compound & system & functional & remark & result \\
\hline
porous OSG (SiCOH) network of composition Si27C18O45H54 with three Si atoms for every two methyl groups & reaction Si-CH3 + CH3OH → Si-OCH3 + CH4 of one molecule with one Si-CH3 bond, molecule in place ahead of cleavage of one typical 1.84 Å bond, between the attacked Si center with 3 O and 1 C ligands and a leaving C connected to 3 H and 1 Si at 109, 111 and 112 degrees to that bond & r2SCAN+rVV10 & the glass is a bond-switching model & interatomic distance from the attacked Si center to the leaving-group C 1.84 Å; interatomic distance from the attacked Si center to the O of the reacting molecule 3.57 Å; distance of the transferred hydrogen atom from the molecule's oxygen atom 0.97 Å; distance between the leaving C and the transferred H 3.27 Å \\
amorphous hydrogenated silicon carbide (a-SiC:H) containing 42 at.% hydrogen (Si40C44H60 model) & reaction Si-CH3 + HBr → Si-Br + CH4 of one molecule with one Si-CH3 bond, at one 1.89 Å bond picked for a low product, with the attacked Si bonded to 4 C, and the leaving C to 3 H and 1 Si at angles of 104°, 109° and 122° to the bond, with the molecule beside it, before it reacts & r2SCAN+rVV10 & the glass is a bond-switching model & interatomic distance from the attacked Si center to the leaving-group C 1.89 Å; interatomic distance from the attacked Si center to the Br of the reacting molecule 5.86 Å; distance of the transferred hydrogen atom from the molecule's bromine atom 1.48 Å; distance between the leaving C and the transferred H 3.97 Å \\